DFT results

We ran PBEsol on Zn<sub>2</sub>GeSiSbAs<sub>3</sub> in P1, #1 and found that its polycrystalline shear modulus in the Voigt-Reuss-Hill approximation is 38.29 GPa, its polycrystalline Young's modulus (Hill) is 96.33 GPa, its largest normal-mode wavenumber at the simulation cell's Brillouin-zone center is 371.9 cm-1, its energy of mixing ΔE<sub>mix</sub> (reference states: Zn<sub>2</sub>GeSiAs<sub>4</sub> and Zn<sub>2</sub>GeSiSb<sub>4</sub>, both in space group I-4) is 15.60 meV per atom, its Poisson's ratio (Voigt–Reuss–Hill average) is 0.258 and its v<sub>L</sub> (polycrystal) is 4.760 km/s. When Ca<sub>2</sub>Al<sub>2</sub>Se<sub>5</sub> in P-3m1, #164 is calculated with r²SCAN+D3(BJ) (remark: without LO-TO splitting), the highest-frequency Γ mode without LO–TO splitting is 476 cm-1. We ran PET-OMAD-S (machine-learned potential) on V<sub>4</sub>WC<sub>4</sub> in I4/m, #87 and found that its incompressibility is 260 GPa. We ran WC on MgYCu<sub>3</sub>Ag in R3m, #160 (remark: doubtful: it includes the strain energy of another functional's geometry) and found that its formation energy from the elements is -0.22 eV atom⁻¹.